According to HSE06, near-interface V_O in a ZrO$_2$/SiO$_2$/Si(001) heterostructure (0.1 Å into the amorphous SiO2 from interface 3, the second interface of SiO2 with ZrO2, at a site bonded to 3 Zr, Fermi level at the VBM of Si, against O2 molecules) (remark: one site in one model; not checked against measurements) has a defect formation energy in charge state +1 of 5.29 eV and a defect formation energy in charge state 0 of 5.72 eV.

According to r2SCAN+rVV10//rev-vdW-DF2, CHCHC adsorbed on Al/Cu-terminated η2-CuAl(001) (axes b < c < a) (remark: the same calculation in rev-vdW-DF2 missed its lab check) has a formation energy relative to CH$_4$(g) and H$_2$(g) of 5.00 eV.

According to RPBE//rev-vdW-DF2, Ni(CH2CHCH2)Cp adsorbed on Ni-terminated δ-Ni2Si(100) (axes b < a < c) precovered with 5.7 CH3 per nm² (1.05 nm² of surface per periodic cell) (remark: the same calculation in rev-vdW-DF2 missed its lab check on clean surfaces) has a formation energy against Ni(CH2CHCH2)Cp(g) of 0.66 eV.

At the r2SCAN+rVV10//rev-vdW-DF2 level, adsorbed CH$_3$CHI on Mo(110) with preadsorbed O at 10.7 atoms/nm² (1.12 nm² of surface per periodic cell) (remark: the same calculation in rev-vdW-DF2 missed its lab check on clean surfaces; the layer rearranges into a higher form than its reference, and a lower one may exist; an adsorbed state may be short-lived; the layer has a lower arrangement that the search missed) shows a formation energy referenced to gas-phase CH$_4$, HI and H$_2$ of 0.85 eV.

At the RPBE//rev-vdW-DF2 level, CHCHNH$_2$(ads) on CoSi$_2$(110) with Co/Si termination (remark: the same calculation in rev-vdW-DF2 missed its lab check) shows a formation energy referenced to gas-phase CH$_4$, NH$_3$ and H$_2$ of 2.72 eV.

At the RPBE//rev-vdW-DF2 level, the CHCHCC adsorbate on Rh(100) (remark: the same calculation in rev-vdW-DF2 missed its lab check) shows a formation energy relative to CH$_4$(g) and H$_2$(g) of 5.35 eV.

At the optB88-vdW//rev-vdW-DF2 level, adsorbed HCO on Ru(0001) with preadsorbed F at 11.8 atoms/nm² (1.02 nm² of surface per periodic cell) (remark: the same calculation in rev-vdW-DF2 missed its lab check on clean surfaces) shows a formation energy referenced to gas-phase CH$_4$, H$_2$O and H$_2$ of 2.02 eV.

At the RPBE//rev-vdW-DF2 level, AlH on Al-terminated NiAl(100) (remark: the same calculation in rev-vdW-DF2 missed its lab check) shows a formation energy from bulk Al and gaseous H$_2$ of -0.76 eV.

At the r2SCAN+rVV10//rev-vdW-DF2 level, CH$_2$C(CH$_2$)N on the Ni-precovered (2.6 atoms nm⁻²), Ni/Si-terminated NiSi(111) surface (1.16 nm² of surface per periodic cell) (remark: the same calculation in rev-vdW-DF2 missed its lab check on clean surfaces) shows a formation energy referenced to gas-phase CH$_4$, NH$_3$ and H$_2$ of 3.05 eV.

According to HISS, interstitial O in amorphous In-Ga oxide (In:Ga = 1:5) (at a site where it rests at charge 0 as a peroxide ion, with O bonded to Ga at 1.97 Å, Ga at 2.01 Å, and O bonded to Ga at 1.92 Å, Ga at 2.02 Å, Fermi level at the conduction band minimum, against ½O2) (remark: a learned potential made the glass; not checked against measurements, and a related check on crystals missed; one site in one model; includes a lasting rearrangement of the glass) has a formation energy in charge state -2 of -3.06 eV.

According to HSE06, Cl_i in a-In-Ga-O (In:Ga = 1:1) (site where it relaxes to chloride at q = -1, with Cl–In bonds of 2.46 and 2.66 Å, Fermi level at the CBM, referenced to ½Cl$_2$) (remark: a learned potential made the glass; not checked against measurements; one site in one model) has a formation energy in charge state -1 of 0.04 eV.

According to DD-PBE0, a single H substituting for one O in amorphous In–Mg oxide of composition In:Mg = 5:1 (site average, E$_F$ at the conduction-band edge, referenced to ½O$_2$ and ½H$_2$) (remark: a learned potential made the glass; not checked against measurements) has a formation energy in charge state +1 of 3.01 eV.

At the optB88-vdW//rev-vdW-DF2 level, AlCp adsorbed on Al/Cu-terminated θ-CuAl2(101) (remark: the same calculation in rev-vdW-DF2 missed its lab check) shows a formation energy (against AlCp(g)) of -1.56 eV and a formation energy w.r.t. Al(s) + CH$_4$(g) + H$_2$(g) of 5.02 eV.

At the HISS level, H interstitial near the interface of a-Al$_2$O$_3$ and the (-201) face of β-phase Ga$_2$O$_3$ (0.2 Å into the β-Ga2O3 from interface 1, bonded to 1 O at charge +1, bonded to 3 Al at charge -1, Fermi level at the VBM of β-Ga2O3, against H2 molecules) (remark: one site in one model; includes a wider rearrangement of the stack; not converged with the cell's size; not checked against measurements) shows a defect formation energy in charge state +1 of -3.78 eV.

At the optB88-vdW//rev-vdW-DF2 level, CCHC adsorbed on Ir(211) precovered with 5.5 O per nm² (1.09 nm² cell) (remark: the same calculation in rev-vdW-DF2 missed its lab check on clean surfaces) shows a formation energy relative to CH$_4$(g) and H$_2$(g) of 4.12 eV and an adsorption energy difference from the bare surface (positive if weaker) of 0.75 eV.

At the RPBE//rev-vdW-DF2 level, CH$_2$C(O)CHC(CH)O(ads) on RuAl(110) with Al/Ru termination (remark: the same calculation in rev-vdW-DF2 missed its lab check) shows a formation energy referenced to gas-phase CH$_4$, H$_2$O and H$_2$ of 7.27 eV.